First-principles data

HSE06 predicts that Hf2Ag7Au (space group Amm2) has a computed E_g of 0.00 eV.
SevenNet-l3i5+D3(BJ) (machine-learned potential) gives Te2SeO7 (space group Pmn2_1) a bulk elastic modulus of 28 GPa.
HSE06 gives Pb3SnTe4 (space group Cmmm) a computed maximum bandgap in the neighbourhood of the Fermi energy of 0.756 eV and a computed occupied-unoccupied gap of 0.756 eV.
r2SCAN predicts that a thin (11-20)-oriented layer of RuCu (around 8 angstroms thick, outermost ruthenium swapped out for cobalt) (remark: doubtful) has a workfunction of 4.44 eV.
PET-MAD-S 1.6 (machine-learned potential) gives Hf3Cu4Si2 (space group P-62m) a V/N of 14.9 Å^3/atom.
HISS predicts that a neutral vacant fluorine site (site 1 of 6) in CaSb2F12 (space group C2) (45 atoms per supercell) has a computed maximum bandgap in the neighbourhood of the Fermi energy of 3.350 eV, a computed occupied-unoccupied gap of 2.723 eV, a total spin magnetic moment of the cell of 1 μB and a highest spin moment of any atom of 0.155 μB.
vdW-DF3-opt2 predicts that a neutral H interstitial in TaWIr6 (space group P-6m2) (24-atom cell, from the pure elements) (remark: doubtful: it includes the strain energy of another functional's geometry) has a formation energy E_f of 0.86 eV.
PET-OMAD-S (machine-learned potential) predicts that TlSe-type KInS2 has a lowest optical-branch frequency at the BZ center (negative for an imaginary mode) of 71.67 cm⁻¹.